Simulation summary

DFT-LDA run on polar orthorhombic (Pca21) HfO2 with Zr on 25% of the cation sites, with the dopants filling adjacent cation planes in turn, normal to the polar phase's b axis, stress-free, Hf24Zr8O64 cell finished: a = 5.190 angstrom, unit-cell edge b = 4.987 angstrom, unit-cell edge c = 5.005 angstrom
PBE0-D3(BJ)/SMD//B3LYP-D4 run on Si–Si bond scission by aqueous OH⁻ in SiH2(OH)-Si(GeH3)3 (SiGe cluster model), 3 further explicit waters, etchant at 1 mol/L, associative path (remark: this method missed its lab check; in ωB97M-V/SMD it lies below a neighboring minimum, so is no barrier from that side) finished: ΔG(TS2, Si–Si cleavage) vs. separated reactants at 25 °C = 16.2 kJ mol⁻¹
rev-vdW-DF2 run on single C-for-Rh substitution 0.8 Å deep in Si-terminated RhSi(011) (MnP prototype), axes b < a < c, C relaxes off the site (remark: this method missed its lab check on pure metals) finished: substitution energy of C for Rh (C referenced to gas-phase CH4 minus 2 H2, Rh to solid Rh) = 4.82 eV
RPBE-D3//r2SCAN+rVV10 run on CF3I adsorbed on hydroxylated α-Al2O3(0001), with 15.3 bridging OH per nm², coverage 0.73 per nm², intact (remark: not checked against measurements) finished: ΔE_ads (negative means binding) = -0.57 eV
harmonic transition-state theory on r2SCAN+rVV10//rev-vdW-DF2 run on W(CH2)(CH3)5* dissociation into W(CH3)5* and CH2* on W(110) (remark: the same calculation in rev-vdW-DF2 missed its lab check on barriers; a lower path, on which other bonds change too, may exist; a reactant or product has no intact minimum) finished: log10(k_rev/s⁻¹) at 300 °C, per site at unit coverages = -2.1
HISS run on amorphous indium gallium oxide (1:2 In:Ga) with one O replaced by F, at an O site originally bonded to Ga at 1.83 Å, In at 2.06 Å, In at 2.15 Å (remark: a learned potential made the glass; not checked against measurements; one site in one model) finished: O vacancy filling energy relative to ½F2 (q = 0 empty, q = +1 filled, EF at the CBM, negative if exothermic) = -3.33 eV, O vacancy filling energy relative to ½F2 (q = +2 empty, q = +1 filled, EF at the CBM, negative if exothermic) = -4.31 eV
HISS run on O interstitial in amorphous InGaZnO4 (cooling rate 3 K/ps), at a site where it rests at charge 0 as a peroxide ion, with O bonded to Zn at 2.05 Å, In at 2.24 Å, In at 2.26 Å, and O bonded to In at 2.13 Å, In at 2.17 Å (remark: a learned potential made the glass; not checked against measurements, and a related check on crystals missed; a single hole may be bound too weakly; one site in one model; includes a lasting rearrangement of the glass) finished: effective two-electron correlation energy (U_eff) = -1.25 eV
harmonic transition-state theory on rev-vdW-DF2 run on H2* dissociation to 2 H* on Ru(0001) pre-covered with 11.8 O atoms/nm², 1.02 nm² cell (remark: this method missed its lab check on clean surfaces' barriers) finished: log10(k_rev/s⁻¹) at 300 °C, per site at unit coverages = 9.5, log10 of the reactive sticking probability at 300 °C, assuming no blocking by the layer = -3.4